r2SCAN+U and HSE06 gives tetragonal KCoO2 (space group No. 122) a largest longitudinal e of 1.09 C/m², a largest longitudinal d of 28.7 pC/N, a largest shear d of 129 pC/N, a size of hydrostatic d of 0.0 pC/N, a largest longitudinal g of 130 mV m/N and a largest thickness coupling k2 of 5.7 %.